First-principles data

We ran r2SCAN+rVV10 on a neutral O vacancy in Na2LiBiO4 in P2/c (O-rich) and found that its defect formation energy is 1.89 eV.
We ran r2SCAN+U+rVV10 on LiV₂SbOF₁₄ in Cc, no. 9 and found that its net spin moment is 0.00 Bohr magnetons per atom.
We ran r2SCAN+rVV10 on ZnGaIO₆ in P321, no. 150 and found that its ΔE_f is -1.18 eV/atom.
We ran r²SCAN on the Hf₂TiSi₄SbSe(001) surface in Amm2, no. 38 (remark: on the second side of (001), next to Hf and Se) and found that its DFT-r2SCAN reaction barrier for H₂ dissociation starting from the free molecule and clean surface is 1.99 eV, its H₂ dissociation TS energy (r2SCAN) is 1.99 eV and its adsorption energy ΔE_ads of H₂ dissociated into neighboring fragments, calculated with r2SCAN is 1.69 eV.
When Rb₃Sc₂AlF₁₂ in P3₁, no. 144 is calculated with r²SCAN, the V/N is 16.9 Å3/atom.
We ran r2SCAN+rVV10 on PtSeO₃ in C2/m, no. 12 and found that its shear modulus μ is 32 GPa and its Young's modulus (Y) is 79 GPa.
When the Li₃Ti₅Ir₃Pt₂Sn₅(101) surface in I-4m2, no. 119 is calculated with r2SCAN+rVV10 (remark: may be polar), the specific surface energy is 2.00 J m-2.
We ran HSE06 on SrAgCuSiSe₄ in I-4, no. 82 and found that its V/N is 24.2 Å3/atom.
We ran r²SCAN on the Cu₂SeS(10-10) surface in P3m1, no. 156 and found that its specific surface energy is 0.36 J m-2.
When the (001) surface of Sc4Mo12N21 in Cm is calculated with PBEsol, the specific surface energy is 2.03 J m-2.
We ran r²SCAN on BaSc₃InO₂ in P4/nmm, no. 129 and found that its ΔE_f is -1.94 eV/atom.
We ran a learned potential, on a structure that the potential relaxed and DFT didn't on Ca5Al6V4O24 in I4122 and found that its MLIP-relaxed volume (no DFT relaxation) is 11.33 Å3/atom, its MLIP formation energy (MLIP-relaxed structure, no DFT relaxation) is -3.145 eV/atom and its ML-potential decomposition energy (negative if stable, structure relaxed by the potential and not by DFT) is 34 meV/atom.
When Ba3LaH9 in P3m1 is calculated with r²SCAN, the density is 4.04 g/cc, the signed distance to the hull of all other phases (positive above) is 35 meV/atom and the E_coh per atom is 3.01 eV/atom.
When the (101) surface of theta-CuAl2 in I4/mcm is calculated with r²SCAN, the specific surface energy is 1.22 J m-2.
When Ca₂PbF₆ in Pnma, no. 62 is calculated with r2SCAN+rVV10, the density is 5.59 g/cc, the signed distance to the hull of all other phases (positive above) is 35 meV/atom and the E_coh per atom is 5.12 eV/atom.
When Sc₄Pt₇Si₂ in Pbam, no. 55 is calculated with r²SCAN, the density is 12.61 g/cc, the signed distance to the hull of all other phases (positive above) is -11 meV/atom, the E_coh per atom is 6.28 eV/atom and the DOS(E_F) is 0.38 per eV per atom.
We ran HSE06 on Cs₂LuF₅ in Cmcm, no. 63 and found that its calculated minimum direct energy gap is 7.68 eV and its bandgap calculated with spin–orbit coupling (SOC) is 7.57 eV.
When V₃W₁₁Mo₂SnAs in I4mm, no. 107 is calculated with r²SCAN, the ΔE_f is -0.04 eV/atom.
When LiAlSi₂N₄ in Pc, no. 7 is calculated with HSE06, the net spin moment is 0.00 Bohr magnetons per atom.
When Ti₄VC₂N₃ in C2/m, no. 12 is calculated with r²SCAN, the net spin moment is 0.00 Bohr magnetons per atom.
When K4Li2Ba3Mg3H18 in P-3m1 is calculated with r²SCAN, the ion-clamped dielectric constant (r²SCAN) is 3.49.
We ran r²SCAN on dilithium oxide (Li₂O) in P-31m, no. 162 and found that its shear modulus μ is 45 GPa and its Young's modulus (Y) is 108 GPa. Experimentally, Li2O (Fm-3m) has a Young's modulus of 140 GPa (ceramic).
When the (001) surface of Mn5RhIr4Pd in P4/nmm is calculated with r²SCAN, the energy of oxygen adsorption with the regularized-restored SCAN (r²SCAN) functional is 1.37 eV, the energy of nitrogen adsorption with the regularized-restored SCAN (r²SCAN) functional is 0.61 eV and the difference in adsorption energies (N minus O) at the r²SCAN level is -0.75 eV.
We ran r2SCAN+rVV10 on CsLiScIn₃ in P4/nmm, no. 129 and found that its density is 4.25 g/cc, its signed distance to the hull of all other phases (positive above) is 149 meV/atom, its E_coh per atom is 2.69 eV/atom and its DOS(E_F) is 0.46 per eV per atom.